amorphous SiO₂ with 4.1 OH/nm², reaction O-[C4H12NSi]* + WF6 → O-WF5* + [C4H12NSi]F at a full inhibitor layer of bis(dimethylamino)dimethylsilane (bound by SiMe2(NMe2)2 + H* → SiC4H12N* + C2H7N; 2.1 per nm²), supercell area 1.45 nm², p_gas = 10 Pa / transition-state theory on HSE06-D3(BJ)//r2SCAN+rVV10 (remark: not checked against measurements; one patch of a glass that a learned potential made; the slab has a lower form; with estimated vibrations) / lg(r_net / s⁻¹) per site, competing pathways excluded, T = 250 °C: -15.3 / lg(r_net / s⁻¹) per site, competing pathways excluded, T = 400 °C: -12.2 / lg(r_net / s⁻¹) per site, competing pathways excluded, T = 550 °C: -10.2
amorphous HfO2 with 6.7 OH per nm², reaction MoO2Cl2 → MoO2Cl* + Cl* at a full inhibitor layer of butanethiol (bound by BuSH + OH* → C4H9S* + H2O; 3.3 per nm²), 1.19 nm² cell, gas at 10 Pa / transition-state theory on optB88-vdW//r2SCAN+rVV10 (remark: not checked against measurements; from a constrained structure, not a true saddle; one patch of a glass that a learned potential made; the product can fall back, so it assumes a further step that takes 1 s; with estimated vibrations) / lg(r_net / s⁻¹) per site, competing pathways excluded, T = 250 °C: -7.7 / lg(r_net / s⁻¹) per site, competing pathways excluded, T = 400 °C: -9.1 / lg(r_net / s⁻¹) per site, competing pathways excluded, T = 550 °C: -9.9
clean (100) surface of TiN, reaction [C4H9O3P]H* + RuO4 → [C4H9O3P]ORuO2(OH)* at a full inhibitor layer of butylphosphonic acid (bound by BuPO3H2 → PC4H10O3* + ½ H2; 5.6 per nm²), supercell area 1.78 nm², p_gas = 10 Pa / transition-state theory on optB88-vdW//r2SCAN+rVV10 (remark: not checked against measurements; an unconfirmed saddle; its electronic state is in doubt; the adsorbed precursor is ionized, so this holds only at about one per cell; with estimated vibrations) / lg(r_net / s⁻¹) per site, competing pathways excluded, T = 150 °C: -8.0 / lg(r_net / s⁻¹) per site, competing pathways excluded, T = 250 °C: -6.6 / lg(r_net / s⁻¹) per site, competing pathways excluded, T = 350 °C: -5.6
a-Si₃N₄ with an areal density of 4.3 per nm² for NH₂ and 4.3 per nm² for NH, reaction N-H* + HfCl4 → N-HfCl3* + HCl at a full inhibitor layer of 1,2-ethanedithiol (bound by ethanedithiol + NH2* → C2H5S2* + NH3; 3.4 per nm²), supercell area 1.16 nm², p_gas = 10 Pa / transition-state theory on optB88-vdW//r2SCAN+rVV10 (remark: not checked against measurements; from a constrained structure, not a true saddle; its edge-sharing tetrahedra may be unusually reactive; one patch of a glass that a learned potential made; the reference layer relaxed to a lower form; the slab has a lower form; with estimated vibrations) / lg(r_net / s⁻¹) per site, competing pathways excluded, T = 150 °C: -10.7 / lg(r_net / s⁻¹) per site, competing pathways excluded, T = 250 °C: -8.3 / lg(r_net / s⁻¹) per site, competing pathways excluded, T = 350 °C: -7.3
clean tungsten (110) surface, reaction Ru(acac)2(CO)2 → Ru(acac)(CO)2* + acac* (Ru(acac)2(CO)2 = bis(acetylacetonato)dicarbonylruthenium), supercell area 1.48 nm², p_gas = 10 Pa / transition-state theory on r2SCAN+rVV10 (remark: this method missed its lab check on sticking probabilities; crowded by its periodic images; the adsorbed molecule has a nearly broken bond; the product can fall back, so it assumes a further step that takes 1 s; the saddle covers only part of the step) / lg(r_net / s⁻¹) per site, competing pathways excluded, T = 150 °C: 0.4 / lg(r_net / s⁻¹) per site, competing pathways excluded, T = 250 °C: 0.2 / lg(r_net / s⁻¹) per site, competing pathways excluded, T = 350 °C: 0.0 / lg(r_net / s⁻¹) per site, competing pathways excluded, T = 450 °C: -0.1
amorphous Al₂O₃ with 7.2 OH/nm², reaction O-H* + AlMe2(OiPr) → O-AlMe2* + iPrOH (AlMe2(OiPr) = isopropoxodimethylaluminium) at a full inhibitor layer of (dimethylamino)trimethylsilane (bound by SiMe3(NMe2) + H* → SiC3H9* + C2H7N; 2.7 per nm²), less one molecule per cell,, supercell area 1.11 nm², p_gas = 10 Pa / transition-state theory on optB88-vdW//r2SCAN+rVV10 (remark: not checked against measurements; one patch of a glass that a learned potential made; the slab has a lower form; with estimated vibrations) / lg(r_net / s⁻¹) per site, competing pathways excluded, T = 150 °C: 4.4 / lg(r_net / s⁻¹) per site, competing pathways excluded, T = 250 °C: 4.3 / lg(r_net / s⁻¹) per site, competing pathways excluded, T = 350 °C: 4.3
bare Ru(0001), reaction Ru(dmpd)2 → C14H21Ru* + H* (by C-H scission; Ru(dmpd)2 = bis(2,4-dimethylpentadienyl)ruthenium) at a full inhibitor layer of bis(dimethylamino)dimethylsilane (bound by SiMe2(NMe2)2 → SiC6H17N2* + ½ H2; 1.9 per nm²), 1.57 nm² cell, gas at 10 Pa / transition-state theory on rev-vdW-DF2//r2SCAN+rVV10 (remark: not checked against measurements; a product has no bond to the surface, and might desorb; assumes that the H is carried off; the inhibitors move aside, over an unknown barrier; with estimated vibrations) / lg(r_net / s⁻¹) per site, competing pathways excluded, T = 150 °C: -18.1 / lg(r_net / s⁻¹) per site, competing pathways excluded, T = 250 °C: -15.2 / lg(r_net / s⁻¹) per site, competing pathways excluded, T = 350 °C: -13.2
amorphous Ta₂O₅ with 4.7 OH/nm², reaction SiMe3(NMe2) → SiMe3* + NMe2* (SiMe3(NMe2) = (dimethylamino)trimethylsilane), supercell area 1.27 nm², p_gas = 10 Pa / transition-state theory on r2SCAN+rVV10 (remark: this method missed its lab check on sticking probabilities; one patch of a glass that a learned potential made; the product can fall back, so it assumes a further step that takes 1 s; the slab has a lower form; with estimated vibrations) / lg(r_net / s⁻¹) per site, competing pathways excluded, T = 150 °C: 0.1 / lg(r_net / s⁻¹) per site, competing pathways excluded, T = 250 °C: -2.7 / lg(r_net / s⁻¹) per site, competing pathways excluded, T = 350 °C: -4.5 / lg(r_net / s⁻¹) per site, competing pathways excluded, T = 450 °C: -5.9
clean molybdenum (110) surface, reaction Ru(tmm)(CO)3 → C7H5O3Ru* + H* (by C-H scission; Ru(tmm)(CO)3 = tricarbonyl(trimethylenemethane)ruthenium) at a full inhibitor layer of (dimethylamino)trimethylsilane (bound by SiMe3(NMe2) → SiC5H14N* + ½ H2; 2.0 per nm²), supercell area 1.54 nm², p_gas = 10 Pa / transition-state theory on optB88-vdW//r2SCAN+rVV10 (remark: not checked against measurements; from a constrained structure, not a true saddle; its electronic state is in doubt; the top may be a constrained point on the way into the layer; with estimated vibrations) / lg(r_net / s⁻¹) per site, competing pathways excluded, T = 150 °C: -5.5 / lg(r_net / s⁻¹) per site, competing pathways excluded, T = 250 °C: -4.8 / lg(r_net / s⁻¹) per site, competing pathways excluded, T = 350 °C: -4.2
clean copper (111) surface, reaction Hf(NMe2)4 → Hf(NMe2)3* + NMe2* (Hf(NMe2)4 = tetrakis(dimethylamido)hafnium) at a full inhibitor layer of pyridine (bound by pyridine → C5H4N* + ½ H2; 4.7 per nm²), supercell area 1.48 nm², p_gas = 10 Pa / transition-state theory on r2SCAN+rVV10 (remark: not checked against measurements; from a constrained structure, not a true saddle; the final products' energy is unknown; the inhibitors move aside, over an unknown barrier; with estimated vibrations) / lg(r_net / s⁻¹) per site, competing pathways excluded, T = 150 °C: -49.7 / lg(r_net / s⁻¹) per site, competing pathways excluded, T = 250 °C: -41.2 / lg(r_net / s⁻¹) per site, competing pathways excluded, T = 350 °C: -35.4
amorphous TiO2 with 4.1 OH per nm², reaction HfI4 → HfI3* + I*, 1.46 nm² cell, gas at 10 Pa / transition-state theory on rev-vdW-DF2//r2SCAN+rVV10 (remark: this method missed its lab check on sticking probabilities; one patch of a glass that a learned potential made; other bonds change too; the product can fall back, so it assumes a further step that takes 1 s; with estimated vibrations) / lg(r_net / s⁻¹) per site, competing pathways excluded, T = 150 °C: -6.0 / lg(r_net / s⁻¹) per site, competing pathways excluded, T = 250 °C: -4.9 / lg(r_net / s⁻¹) per site, competing pathways excluded, T = 350 °C: -5.1 / lg(r_net / s⁻¹) per site, competing pathways excluded, T = 450 °C: -6.4
hydroxylated m-ZrO₂(1̄11) surface (4.5 bridging OH/nm²), reaction O-H* + Ru(EtCp)2 → O-Ru(EtCp)* + EtCpH (Ru(EtCp)2 = bis(ethylcyclopentadienyl)ruthenium) at a full inhibitor layer of bis(dimethylamino)dimethylsilane (bound by SiMe2(NMe2)2 + H* → SiC4H12N* + C2H7N; 2.3 per nm²), supercell area 1.33 nm², p_gas = 10 Pa / transition-state theory on optB88-vdW//r2SCAN+rVV10 (remark: not checked against measurements; from a constrained structure, not a true saddle; the final products' energy is unknown; the reference layer relaxed to a lower form; with estimated vibrations) / lg(r_net / s⁻¹) per site, competing pathways excluded, T = 150 °C: -74.0 / lg(r_net / s⁻¹) per site, competing pathways excluded, T = 250 °C: -60.2 / lg(r_net / s⁻¹) per site, competing pathways excluded, T = 350 °C: -50.8